Simulation summary

compound & symmetry & case & functional & remark & result \\
\hline
CuNi & P$\bar{6}$m2, no. 187 & at 7.5 gigapascals & DFT (r2SCAN) & doubtful & mean density of states in a window of roughly ±0.2 eV centred on E$_{F}$ 0.751 states/eV per atom; degree of spin polarisation around E$_{F}$ -46.38 %; maximum atom-resolved spin moment 0.321 Bohr magnetons \\
Pt$_{2}$IrAg & C2/m, no. 12 & - & DFT-PBEsol & - & crystal density 18.99 g/cm^3; average nearest-neighbor distance ⟨d$_{NN}$⟩ 2.721 Å; length of lattice vector a 9.144 Å; b-axis length 2.744 Å; lattice parameter c 4.881 Å; cell angle beta (conventional cell) 99.65 degrees \\
ScTaO$_{4}$ (scandium orthotantalate) & P2$_{1}$, no. 4 & - & DFT-PBEsol & - & B$_{0}$ 203 GPa \\
calcite calcium carbonate & R$\bar{3}$c, no. 167 & sheared by +1.5% between the [1$\bar{1}$00] and [0001] axes & DFT (r2SCAN) & - & calculated E$_{g}$ 5.73 eV \\
ZrTiN$_{2}$ & P4/mmm, no. 123 & (110) biaxial strain, ε = +0.5% & SevenNet-l3i5 (machine-learned potential) & - & atomic volume 11.2 Å3/atom \\
BaMnSb$_{2}$ & I4/mmm, no. 139 & under uniaxial strain of -1.5% in the [110] direction & DFT-PBEsol & - & calculated E$_{g}$ 0.00 eV \\
InS & C2/m & - & WC & - & hole conductivity effective mass (directional harmonic mean) 0.302 m₀ \\
ZrSiC$_{2}$ & R3m, no. 160 & - & LDA (VWN) & - & effective mass of electrons 0.49 m₀ \\
fluorite-type cobalt disilicide & - & sheared by +4.5% between the [001] and [110] axes & optB86b-vdW & - & mean density of states in a window of roughly ±0.2 eV centred on E$_{F}$ 0.354 states/eV per atom; average band velocity magnitude at E$_{F}$ 7.191 10⁵ m/s; E(ε) − E(0) 7.292 meV per atom; shear stress 3.945 GPa \\
SrZrRu$_{6}$Si$_{4}$ & P6/mmm, no. 191 & - & DFT-PBEsol & - & formation energy per atom -0.45 eV atom⁻¹ \\
GaAl$_{2}$B$_{2}$N$_{5}$ & R3m, no. 160 & - & DFT (r2SCAN) & - & effective mass of electrons 0.41 m₀ \\
Sr$_{2}$Pd$_{4}$As$_{2}$SbP & P4mm, no. 99 & (100) biaxial strain, ε = +0.8% & DFT-PBE & - & mean density of states in a window of roughly ±0.2 eV centred on E$_{F}$ 0.442 states/eV per atom; E(ε) − E(0) 1.137 meV per atom; mean in-plane stress σ$_{∥}$ (positive = tensile) 1.171 GPa \\
MnZnS2 & P-3m1 & - & DFT-PBEsol & not the ground state & formation energy per atom -0.47 eV atom⁻¹ \\
TaWSe8 & P422 & - & PET-OMat-S (machine-learned potential) & - & formation energy per atom -0.34 eV atom⁻¹ \\
Zn$_{5}$Sb & R32, no. 155 & - & DFT-PBE & - & atomic volume 19.9 Å3/atom \\
Zn2FeSi & Fm-3m & - & DFT (r2SCAN) & not the ground state & formation energy per atom 0.43 eV atom⁻¹ \\